First-principles data

- BaCu2O2 (I41/amd): HSEsol total magnetic moment per atom 0.0 Bohr magnetons per atom
- MnIn2F6 (Imma): r2SCANh total magnetic moment per atom 0.0 Bohr magnetons per atom
- spinel CdFe2O4 (Fd-3m): PBE0 total magnetic moment per atom 0.0 Bohr magnetons per atom
- CaMgF4 (P21/c): r2SCAN total magnetic moment per atom 0.0 Bohr magnetons per atom
- Ce2MgCu2 (P4/mbm): r2SCAN (remark: the magnetic order is undecided) total magnetic moment per atom 0.0 Bohr magnetons per atom
- TiPdF6 (R-3): r2SCAN total magnetic moment per atom 0.0 Bohr magnetons per atom
- ZrCu2Cs2S4 (C222): r2SCAN+rVV10 total magnetic moment per atom 0.0 Bohr magnetons per atom
- ordered In0.5Al0.5O (R-3m): r2SCAN total magnetic moment per atom 0.0 Bohr magnetons per atom
- MoP (P-6m2): r2SCAN total magnetic moment per atom 0.0 Bohr magnetons per atom
- Sn2Ru (I4/mcm): r2SCAN+rVV10 total magnetic moment per atom 0.0 Bohr magnetons per atom
- AgErGe (P-62m): r2SCAN (remark: 4f moments left out) total magnetic moment per atom 0.0 Bohr magnetons per atom
- Ba8Bi4O3 (C2): r2SCAN+rVV10 total magnetic moment per atom 0.0 Bohr magnetons per atom
- Dy4Bi3Te (I4/mmm): r2SCAN+rVV10 (remark: 4f moments left out) total magnetic moment per atom 0.0 Bohr magnetons per atom
- AlBi2Se2BrCl4 (P-1): r2SCAN+rVV10 total magnetic moment per atom 0.0 Bohr magnetons per atom
- Ta6Ni7 (R-3m): r2SCAN+rVV10 total magnetic moment per atom 0.0 Bohr magnetons per atom
- Na12LiIn6 (R-3): r2SCAN+rVV10 total magnetic moment per atom 0.0 Bohr magnetons per atom